DFT results

formula; case; functional; remark; ⁶⁷Zn quadrupole coupling C_Q (eQV_zz/h) [MHz]; EFG asymmetry parameter η
amorphous InGaZnO4 (cooled at 270 K/ps); "Zn atom (bonded to 5 O; 3.84 Å from the defect) at an O vacancy holding one H (charge -1; as H on metal; the missing O was bonded to 2 In and 2 Zn; nearest metals Zn at 1.7 Å, Zn at 1.9 Å, In at 2.7 Å, In at 2.7 Å and Ga at 3.2 Å)"; r2SCAN; "such values missed their lab check; a learned potential made the glass; metals trap two of the electrons, and in HSE06 such forms are almost never as stable as charge +1; includes a lasting rearrangement of the glass"; 18.8; 0.48